Computed values

Within HSE06, triclinic KSnF₃ (P1̄) is found to have a calculated smallest direct gap of 4.38 eV, a calculated band gap including spin-orbit coupling of 4.29 eV and a calculated direct gap Eg,dir with spin-orbit coupling included of 4.37 eV.